First-principles data

boron substituting for silicon with added hydrogen close to the interface between SiO<sub>2</sub> and Si(001), 7.8 Å into the Si from interface 1 | HISS (remark: one site in one model; not checked against measurements) | H binding energy at fixed charge state q = -1 (free-atom reference, positive = bound) 0.96 eV | binding energy relative to an isolated H atom with the Fermi level at the Si valence band maximum (positive = bound) 2.60 eV | binding energy E<sub>b</sub> with respect to a free H atom (E<sub>F</sub> at Si mid-gap, E<sub>b</sub> > 0 if bound) 1.90 eV | binding energy relative to an isolated H atom with the Fermi level at the Si conduction band minimum (positive = bound) 1.20 eV
a C dangling bond (backed by three Si, a C adatom over a second-layer C) with added H near the interface of nitrided SiO2 on the polar faces of 4H-SiC, 0.4 Å into the amorphous SiO2 from interface 1, the Si face, (0001), of 4H-SiC against nitrided SiO2 | HISS (remark: one site in one model; a lower structure may be missing; the defect moves or rebonds away from this site; the same calculation in HSE06 missed its lab check) | H binding energy at fixed charge state q = +1 (free-atom reference, positive = bound) 2.37 eV
an O vacancy with added H near the interface of amorphous Al2O3 on β-Ga2O3(-201), 3.3 Å into the β-Ga2O3 from interface 1 | HSE06 (remark: one site in one model; not checked against measurements) | H binding energy at fixed charge state q = +1 (free-atom reference, positive = bound) 3.55 eV | binding energy (positive if bound) relative to a free H atom (Fermi level at the CBM of β-Ga2O3) 2.22 eV
O-site N with added H close to the a-Al<sub>2</sub>O<sub>3</sub>/a-In<sub>3</sub>GaZn<sub>2</sub>O<sub>8</sub> interface, 0.1 Å into the amorphous In3GaZn2O8 from interface 1 | r²SCAN (remark: one site in one model; includes a wider rearrangement of the stack; its depth differs with its charge; the passivant doesn't stay bonded at the defect; not checked against measurements) | H binding energy at fixed charge state q = +5 (free-atom reference, positive = bound) 3.94 eV | binding energy E<sub>b</sub> referenced to an isolated H atom, positive for a bound state, for the Fermi level at the valence band maximum of amorphous In<sub>3</sub>GaZn<sub>2</sub>O<sub>8</sub> 3.94 eV
O-site N with added H close to the a-Al<sub>2</sub>O<sub>3</sub>/a-InGa<sub>3</sub>Zn<sub>2</sub>O<sub>8</sub> interface, 0.2 Å into the amorphous InGa3Zn2O8 from interface 1 | HISS (remark: one site in one model; not checked against measurements) | H binding energy at fixed charge state q = 0 (free-atom reference, positive = bound) 4.57 eV | E<sub>bind</sub> of H (isolated-atom reference, positive = stable against loss of the atom), E<sub>F</sub> at the amorphous InGa<sub>3</sub>Zn<sub>2</sub>O<sub>8</sub> CBM 3.94 eV
a Si vacancy with added H near the interface of HfO2/SiO2 on Si0.75Ge0.25(001) strained to Si, 3.1 Å into the Si0.75Ge0.25 from interface 1, the upper (001) face of Si0.75Ge0.25 against SiO2 | r²SCAN (remark: one site in one model; not checked against measurements) | H binding energy at fixed charge state q = +1 (free-atom reference, positive = bound) 3.17 eV | H binding energy at fixed charge state q = 0 (free-atom reference, positive = bound) 3.24 eV | binding energy with respect to free atomic hydrogen (positive if favorable) for a Fermi level at the Si<sub>0.75</sub>Ge<sub>0.25</sub> valence band edge 3.24 eV
O on N's site with added H near the interface of Al2O3 on GaN(0001), 6.2 Å into the GaN from interface 2, the N face, (000-1), of GaN against Al2O3 | HISS (remark: one site in one model; not checked against measurements) | H binding energy at fixed charge state q = +1 (free-atom reference, positive = bound) -0.70 eV
an O vacancy with added H near the interface of amorphous ZrO2 on amorphous Al2O3, 5.2 Å into the amorphous Al2O3 from interface 1 | r²SCAN (remark: one site in one model; not checked against measurements) | H binding energy at fixed charge state q = 0 (free-atom reference, positive = bound) 2.14 eV
Zn vacancy with added H near the interface of amorphous Al2O3 on ZnO(11-20), 2.3 Å into the ZnO from interface 1 | HSE06 (remark: one site in one model; not checked against measurements) | H binding energy at fixed charge state q = +1 (free-atom reference, positive = bound) 4.71 eV | H binding energy at fixed charge state q = 0 (free-atom reference, positive = bound) 5.39 eV | H binding energy at fixed charge state q = -1 (free-atom reference, positive = bound) 5.19 eV | binding energy relative to an isolated H atom with the Fermi level at midgap of ZnO (positive = bound) 5.19 eV | hydrogen binding energy referenced to the isolated atom in the n-type limit (Fermi energy at the CBM of ZnO, positive if favorable) 4.02 eV
P on Si's site with added H near the interface of HfO2/SiO2 on Si(001), 7.2 Å into the Si from interface 1, the upper (001) face of Si against SiO2 | r²SCAN (remark: one site in one model; not checked against measurements) | H binding energy at fixed charge state q = +1 (free-atom reference, positive = bound) 0.86 eV
As on Ga's site with added H near the interface of Al2O3 on As-terminated In0.5Ga0.5As(001), 5.5 Å into the In0.5Ga0.5As from interface 1, the upper As-terminated (001) face of In0.5Ga0.5As against Al2O3 | r²SCAN (remark: one site in one model; the passivant doesn't stay bonded at the defect; not checked against measurements) | H binding energy at fixed charge state q = +1 (free-atom reference, positive = bound) 2.11 eV | binding energy with respect to free atomic hydrogen (positive if favorable) for a Fermi level at the In<sub>0.5</sub>Ga<sub>0.5</sub>As valence band edge 2.11 eV | binding energy relative to an isolated H atom with the Fermi level at midgap of In<sub>0.5</sub>Ga<sub>0.5</sub>As (positive = bound) 2.04 eV | hydrogen binding energy referenced to the isolated atom in the n-type limit (Fermi energy at the CBM of In<sub>0.5</sub>Ga<sub>0.5</sub>As, positive if favorable) 1.94 eV
O on N's site with added H near the interface of Al2O3 on Al0.25Ga0.75N(0001), 3.6 Å into the Al0.25Ga0.75N from interface 1, the Ga face, (0001), of Al0.25Ga0.75N against Al2O3 | HSE06 (remark: one site in one model; not checked against measurements) | H binding energy at fixed charge state q = 0 (free-atom reference, positive = bound) 2.27 eV | binding energy with respect to free atomic hydrogen (positive if favorable) for a Fermi level at the Al<sub>0.25</sub>Ga<sub>0.75</sub>N valence band edge 2.82 eV | binding energy relative to an isolated H atom with the Fermi level at midgap of Al<sub>0.25</sub>Ga<sub>0.75</sub>N (positive = bound) 0.96 eV | hydrogen binding energy referenced to the isolated atom in the n-type limit (Fermi energy at the CBM of Al<sub>0.25</sub>Ga<sub>0.75</sub>N, positive if favorable) 1.99 eV
N dangling bond plus added H (two Si back-bonds) near the Si<sub>3</sub>N<sub>4</sub>/Al<sub>0.25</sub>Ga<sub>0.75</sub>N polar-face interfaces, 3.3 Å into the amorphous Si3N4 from interface 1, the metal face, (0001), of Al0.25Ga0.75N against Si3N4 | r²SCAN (remark: one site in one model; a lower structure may be missing; not checked against measurements) | H binding energy at fixed charge state q = 0 (free-atom reference, positive = bound) 4.72 eV | binding energy with respect to free atomic hydrogen (positive if favorable) for a Fermi level at the Al<sub>0.25</sub>Ga<sub>0.75</sub>N valence band edge 4.72 eV
N-for-O substitution with extra H near the interface of a-SiO<sub>2</sub> capping a-InGaZnO<sub>4</sub> (model 2), 3.5 Å into the amorphous InGaZnO4 from interface 2 | HSE06 (remark: one site in one model; not checked against measurements) | H binding energy at fixed charge state q = 0 (free-atom reference, positive = bound) 4.55 eV | E<sub>bind</sub> of H (isolated-atom reference, positive = stable against loss of the atom), E<sub>F</sub> at the amorphous InGaZnO<sub>4</sub> CBM 3.45 eV
oxygen vacancy with incorporated hydrogen near the interface between amorphous ZrO<sub>2</sub> and the amorphous SiO<sub>2</sub> beneath it, 0.3 Å into the amorphous ZrO2 from interface 1 | r²SCAN (remark: one site in one model; not checked against measurements) | H binding energy at fixed charge state q = +1 (free-atom reference, positive = bound) 4.08 eV | H binding energy at fixed charge state q = 0 (free-atom reference, positive = bound) 2.12 eV
Ga DB (N_3 back-bonds) with added H near the SiO<sub>2</sub>/GaN(1-100) interface, 0.7 Å into the GaN from interface 2 | HSE06 (remark: one site in one model; a lower structure may be missing; a form with H as a separate proton is probably lower; not checked against measurements) | H binding energy at fixed charge state q = 0 (free-atom reference, positive = bound) 3.28 eV | binding energy with respect to free atomic hydrogen (positive if favorable) for a Fermi level at the GaN valence band edge 0.37 eV